Computed values

tetragonal SrPbCl₄ (No. 123); DFT-PBEsol; V/N 27.5 A^3/atom
orthorhombic ScWO₄ (No. 65); DFT-r2SCAN (remark: without LO-TO splitting); top zone-centre optical mode 838 cm-1
SrAl2C2 (P-3m1); DFT-r2SCAN; ΔH_f -0.28 eV per atom
tetragonal Al₂BP₂As (No. 119), biaxially strained by -0.8% in the (001) plane; DFT-HSE06; theoretical bandgap 1.49 eV